Simulation summary

amorphous WO3 with 4.1 OH per nm² (a model of tungsten's native oxide) versus amorphous SiO2 with 4.1 OH per nm², initial uptake of bis(tert-butylimido)bis(dimethylamido)molybdenum with no inhibitor, precursor at 10 Pa / transition-state theory on HSE06-D3(BJ)//r2SCAN+rVV10 (no better than guessing on published processes) (remark: r2SCAN+rVV10 missed its lab check on sticking probabilities; first steps on ideal surfaces, not a film's selectivity; one patch of a glass that a learned potential made; the slab has a lower form; this approach missed its lab check on selectivity; uptake on SiO2 may be too high; uptake on oxidised W may be too high) / orders of magnitude in uptake-rate ratio, oxidized W over SiO2, at 150 °C 0.0 / orders of magnitude in uptake-rate ratio, oxidized W over SiO2, at 250 °C 0.0 / orders of magnitude in uptake-rate ratio, oxidized W over SiO2, at 350 °C 0.0